Q: What does VASP (PBEsol with hybrid band edges) give for SnSe:Na (40% SnS, [Na] = 10^18.6 cm⁻³, growth temperature 400 °C, anion share 0.9) (remark: in holes, at the solubility limit)?
A: The log10 of the doping limit in cm⁻³ is 19.83.

Q: What does our DFT code (r2SCAN) give for GaSb (dopant: Be, doping density: 10^20.53/cm³, growth: 700 °C at anion share 1) (remark: in holes, at the solubility limit)?
A: The log10 of the doping limit in cm⁻³ is 20.65.